Relaxed structures from a DFT study of these cases:
- the reaction Ti* + CH3SH(g) → Ti(SCH3)* + H* (on O) at a top Ti atom (originally bonded to 5 O) on bare rutile TiO2(110)
- a top Ti atom (originally bonded to 5 O) carrying 1 SCH3 (the surface has 1 H on its O atoms) on bare rutile TiO2(110)

They can include metastable forms and reference structures, such as a clean host or a free molecule. Learned potentials proposed many of the starting structures, and made any amorphous part.

A slab (CH16O78STi36), relaxed in r2SCAN+rVV10 with the first 54 atoms held:
132
Lattice="10.9719 0 0 3.3121 10.4601 0 0 0 30" pbc="T T F"
H 0.693 0.504 6
H 3.074 2.247 6
H 5.455 3.991 6
H 7.835 5.734 6
H 10.216 7.477 6
H 12.597 9.221 6
H 6.201 1.511 6.433
O 2.484 1.582 6.391
O 4.865 3.325 6.391
H 8.581 3.255 6.433
H 10.962 4.998 6.433
O 7.245 5.068 6.391
H 2.371 6.741 6.433
O 9.626 6.812 6.391
H 4.751 8.485 6.433
O 12.007 8.555 6.391
H 7.132 10.228 6.433
O 3.415 10.299 6.391
O 6.676 0.872 7.001
O 9.057 2.615 7.001
O 11.438 4.358 7.001
O 2.846 6.102 7.001
O 5.227 7.845 7.001
O 7.608 9.588 7.001
Ti 0 0 8.27
Ti 5.486 0 8.27
O 9.032 0.152 8.27
O 4.321 1.591 8.27
Ti 2.381 1.743 8.27
Ti 7.867 1.743 8.27
O 11.413 1.895 8.27
O 6.701 3.335 8.27
Ti 4.761 3.487 8.27
Ti 10.247 3.487 8.27
O 2.821 3.639 8.27
O 9.082 5.078 8.27
Ti 1.656 5.23 8.27
Ti 7.142 5.23 8.27
O 5.202 5.382 8.27
O 11.463 6.821 8.27
Ti 4.037 6.973 8.27
Ti 9.523 6.973 8.27
O 7.583 7.125 8.27
O 2.871 8.565 8.27
Ti 6.417 8.717 8.27
Ti 11.903 8.717 8.27
O 9.963 8.869 8.27
O 5.252 10.308 8.27
O 6.676 0.872 9.538
O 9.057 2.615 9.538
O 11.438 4.358 9.538
O 2.846 6.102 9.538
O 5.227 7.845 9.538
O 7.608 9.588 9.538
O 0.031 0.002 10.297
O 2.398 1.737 10.312
O 4.766 3.469 10.299
O 7.158 5.224 10.295
O 9.538 6.969 10.304
O 11.919 8.71 10.294
Ti 5.904 4.363 11.416
Ti 13.119 9.647 11.414
O 8.642 0.706 11.541
O 9.493 4.519 11.546
O 4.801 5.93 11.541
Ti 8.313 6.127 11.464
O 11.884 6.27 11.547
Ti 10.714 7.879 11.464
Ti 1.239 0.942 11.564
O 4.751 1.026 11.571
O 11.004 2.447 11.554
Ti 3.507 2.599 11.568
Ti 9.048 2.641 11.608
O 7.122 2.773 11.55
O 2.429 4.202 11.551
Ti 2.84 6.121 11.613
O 7.19 7.671 11.552
O 3.29 7.999 11.55
O 9.573 9.415 11.553
O 5.673 9.736 11.569
Ti 6.671 0.892 11.679
Ti 11.433 4.378 11.69
Ti 5.216 7.868 11.676
Ti 7.604 9.606 11.676
O 2.389 1.747 12.843
O 4.791 3.492 12.833
O 7.154 5.228 12.837
O 9.54 6.965 12.842
O 11.916 8.713 12.837
O 3.316 10.433 12.826
O 6.708 0.864 13.536
O 9.057 2.629 13.518
O 11.433 4.385 13.519
O 2.848 6.099 13.523
O 5.236 7.825 13.534
O 7.63 9.57 13.533
Ti 4.78 3.47 14.622
Ti 7.146 5.229 14.621
Ti 9.547 6.957 14.634
Ti 11.919 8.721 14.62
Ti 3.335 10.455 14.615
O 4.344 1.639 14.927
O 11.403 1.85 14.86
Ti 10.167 3.428 14.886
O 2.889 3.637 14.932
Ti 1.757 5.302 14.906
O 5.219 10.322 14.934
O 9.069 0.1 14.955
Ti 2.384 1.749 15.031
Ti 7.846 1.715 15.006
O 6.698 3.37 14.964
O 9.085 5.104 14.963
O 5.258 5.347 14.958
O 11.452 6.837 14.967
Ti 4.09 7.001 15.007
O 7.636 7.077 14.969
O 2.853 8.589 14.958
Ti 6.453 8.717 14.998
O 10.008 8.813 14.966
Ti 8.806 10.448 15.005
O 6.687 0.856 16.086
O 9.093 2.593 16.054
O 11.484 4.303 16.114
O 2.867 6.092 16.059
O 5.251 7.855 16.087
O 7.613 9.595 16.079
H 11.928 3.696 16.75
H 10.924 0.977 17.299
S 2.197 1.881 17.365
H 4.511 10.139 17.453
C 0.896 0.679 17.767
H 0.752 0.683 18.846

A slab (CH16O78STi36), relaxed in r2SCAN+rVV10 with the first 54 atoms held:
132
Lattice="10.9719 0 0 3.3121 10.4601 0 0 0 30" pbc="T T F"
H 0.693 0.504 6
H 3.074 2.247 6
H 5.455 3.991 6
H 7.835 5.734 6
H 10.216 7.477 6
H 12.597 9.221 6
H 6.201 1.511 6.433
O 2.484 1.582 6.391
O 4.865 3.325 6.391
H 8.581 3.255 6.433
H 10.962 4.998 6.433
O 7.245 5.068 6.391
H 2.371 6.741 6.433
O 9.626 6.812 6.391
H 4.751 8.485 6.433
O 12.007 8.555 6.391
H 7.132 10.228 6.433
O 3.415 10.299 6.391
O 6.676 0.872 7.001
O 9.057 2.615 7.001
O 11.438 4.358 7.001
O 2.846 6.102 7.001
O 5.227 7.845 7.001
O 7.608 9.588 7.001
Ti 0 0 8.27
Ti 5.486 0 8.27
O 9.032 0.152 8.27
O 4.321 1.591 8.27
Ti 2.381 1.743 8.27
Ti 7.867 1.743 8.27
O 11.413 1.895 8.27
O 6.701 3.335 8.27
Ti 4.761 3.487 8.27
Ti 10.247 3.487 8.27
O 2.821 3.639 8.27
O 9.082 5.078 8.27
Ti 1.656 5.23 8.27
Ti 7.142 5.23 8.27
O 5.202 5.382 8.27
O 11.463 6.821 8.27
Ti 4.037 6.973 8.27
Ti 9.523 6.973 8.27
O 7.583 7.125 8.27
O 2.871 8.565 8.27
Ti 6.417 8.717 8.27
Ti 11.903 8.717 8.27
O 9.963 8.869 8.27
O 5.252 10.308 8.27
O 6.676 0.872 9.538
O 9.057 2.615 9.538
O 11.438 4.358 9.538
O 2.846 6.102 9.538
O 5.227 7.845 9.538
O 7.608 9.588 9.538
O 0.034 0.003 10.295
O 2.393 1.742 10.309
O 4.763 3.472 10.295
O 7.162 5.225 10.293
O 9.54 6.962 10.303
O 11.923 8.704 10.292
Ti 5.897 4.37 11.409
Ti 13.119 9.656 11.41
O 8.642 0.706 11.534
O 7.122 2.773 11.545
O 4.806 5.933 11.547
Ti 8.297 6.151 11.466
O 7.193 7.676 11.545
Ti 10.703 7.897 11.462
O 9.568 9.411 11.538
Ti 1.229 0.966 11.574
O 4.747 1.022 11.554
O 10.999 2.45 11.557
Ti 3.491 2.613 11.572
Ti 9.042 2.657 11.602
O 2.423 4.203 11.562
O 9.496 4.515 11.555
O 11.878 6.261 11.563
O 3.294 8.004 11.557
Ti 7.584 9.636 11.598
O 5.679 9.738 11.558
Ti 6.678 0.896 11.692
Ti 11.424 4.395 11.677
Ti 2.833 6.127 11.674
Ti 5.206 7.87 11.675
O 2.39 1.746 12.838
O 4.795 3.486 12.823
O 7.156 5.224 12.835
O 9.537 6.966 12.84
O 11.913 8.717 12.83
O 3.314 10.441 12.825
O 6.705 0.855 13.526
O 9.038 2.614 13.523
O 11.435 4.361 13.535
O 2.856 6.111 13.537
O 5.247 7.834 13.532
O 7.634 9.587 13.515
Ti 4.774 3.47 14.613
Ti 7.148 5.225 14.619
Ti 9.544 6.961 14.631
Ti 11.909 8.734 14.614
Ti 3.345 10.448 14.616
O 9.054 0.116 14.947
O 4.367 1.639 14.948
Ti 7.982 1.805 14.903
O 11.411 1.839 14.922
O 2.901 3.632 14.943
O 9.994 8.836 14.948
O 5.213 10.308 14.913
Ti 8.714 10.387 14.881
O 6.696 3.364 14.976
Ti 10.302 3.514 14.993
O 9.071 5.117 14.965
Ti 1.687 5.241 15.004
O 5.253 5.344 14.957
O 11.442 6.864 14.967
Ti 4.037 6.96 15.01
O 7.624 7.082 14.96
O 2.842 8.598 14.96
Ti 6.396 8.676 14.991
Ti 2.382 1.749 15.107
O 7.61 9.598 16.044
O 6.701 0.847 16.129
O 9.073 2.61 16.062
O 11.465 4.35 16.077
O 2.858 6.103 16.089
O 5.23 7.846 16.087
H 6.352 1.279 16.915
H 11 1.025 17.388
S 2.347 1.703 17.402
H 4.457 10.065 17.418
C 0.953 0.611 17.798
H 0.86 0.564 18.882

A slab (CH16O78STi36), relaxed in r2SCAN+rVV10 with the first 54 atoms held:
132
Lattice="10.9719 0 0 3.3121 10.4601 0 0 0 30" pbc="T T F"
H 0.693 0.504 6
H 3.074 2.247 6
H 5.455 3.991 6
H 7.835 5.734 6
H 10.216 7.477 6
H 12.597 9.221 6
H 6.201 1.511 6.433
O 2.484 1.582 6.391
O 4.865 3.325 6.391
H 8.581 3.255 6.433
H 10.962 4.998 6.433
O 7.245 5.068 6.391
H 2.371 6.741 6.433
O 9.626 6.812 6.391
H 4.751 8.485 6.433
O 12.007 8.555 6.391
H 7.132 10.228 6.433
O 3.415 10.299 6.391
O 6.676 0.872 7.001
O 9.057 2.615 7.001
O 11.438 4.358 7.001
O 2.846 6.102 7.001
O 5.227 7.845 7.001
O 7.608 9.588 7.001
Ti 0 0 8.27
Ti 5.486 0 8.27
O 9.032 0.152 8.27
O 4.321 1.591 8.27
Ti 2.381 1.743 8.27
Ti 7.867 1.743 8.27
O 11.413 1.895 8.27
O 6.701 3.335 8.27
Ti 4.761 3.487 8.27
Ti 10.247 3.487 8.27
O 2.821 3.639 8.27
O 9.082 5.078 8.27
Ti 1.656 5.23 8.27
Ti 7.142 5.23 8.27
O 5.202 5.382 8.27
O 11.463 6.821 8.27
Ti 4.037 6.973 8.27
Ti 9.523 6.973 8.27
O 7.583 7.125 8.27
O 2.871 8.565 8.27
Ti 6.417 8.717 8.27
Ti 11.903 8.717 8.27
O 9.963 8.869 8.27
O 5.252 10.308 8.27
O 6.676 0.872 9.538
O 9.057 2.615 9.538
O 11.438 4.358 9.538
O 2.846 6.102 9.538
O 5.227 7.845 9.538
O 7.608 9.588 9.538
O 0.03 0.006 10.295
O 2.395 1.743 10.309
O 4.765 3.466 10.295
O 7.165 5.219 10.292
O 9.543 6.965 10.303
O 11.919 8.707 10.293
Ti 5.898 4.366 11.41
Ti 13.119 9.656 11.409
O 8.636 0.703 11.546
O 4.802 5.928 11.534
Ti 8.303 6.14 11.462
O 7.195 7.673 11.539
Ti 10.696 7.904 11.465
O 3.291 8.002 11.546
O 9.566 9.413 11.544
Ti 1.236 0.958 11.572
O 4.747 1.02 11.558
O 11.006 2.453 11.562
Ti 3.488 2.62 11.573
O 7.12 2.769 11.557
O 2.428 4.208 11.557
O 9.501 4.519 11.564
Ti 2.825 6.136 11.603
O 11.884 6.264 11.555
Ti 7.584 9.635 11.598
O 5.676 9.737 11.555
Ti 6.673 0.907 11.675
Ti 9.051 2.643 11.674
Ti 11.419 4.39 11.676
Ti 5.216 7.859 11.694
O 2.39 1.745 12.838
O 4.793 3.488 12.824
O 7.152 5.229 12.831
O 9.539 6.967 12.839
O 11.917 8.712 12.834
O 3.317 10.438 12.824
O 6.691 0.855 13.532
O 9.057 2.616 13.538
O 11.447 4.369 13.536
O 2.864 6.127 13.523
O 5.245 7.821 13.529
O 7.612 9.571 13.514
Ti 4.775 3.461 14.615
Ti 7.137 5.238 14.615
Ti 9.541 6.958 14.63
Ti 11.916 8.719 14.618
Ti 3.337 10.45 14.614
O 4.345 1.637 14.91
O 11.407 1.826 14.942
O 2.888 3.632 14.918
O 5.241 5.357 14.944
Ti 3.953 6.892 14.903
O 7.619 7.095 14.946
Ti 6.526 8.785 14.882
O 5.206 10.289 14.947
Ti 5.544 0.02 14.991
O 9.065 0.102 14.956
Ti 7.893 1.749 15.01
O 6.691 3.38 14.96
Ti 10.24 3.47 15.004
O 9.06 5.118 14.967
Ti 12.597 5.195 14.992
O 11.442 6.853 14.965
O 2.856 8.587 14.973
O 10.003 8.824 14.96
Ti 2.386 1.753 15.104
O 7.609 9.596 16.044
O 6.687 0.878 16.087
O 9.065 2.613 16.09
O 11.45 4.338 16.077
O 2.86 6.093 16.063
O 5.258 7.818 16.124
H 4.999 8.22 16.958
S 2.453 1.78 17.4
H 4.807 2.346 17.383
H 3.752 3.814 17.379
C 3.899 2.808 17.781
H 3.989 2.877 18.863
